Calculated properties

Within PBE, monoclinic MgSnSi$_{2}$O$_{7}$ in C2, no. 5 is found to have a bulk elastic modulus of 148 GPa.

Within PET-OMat-S (machine-learned potential), trigonal ordered Cd$_{0.2}$Mg$_{0.8}$S in P3m1, no. 156 is found to have a bulk elastic modulus of 54 GPa.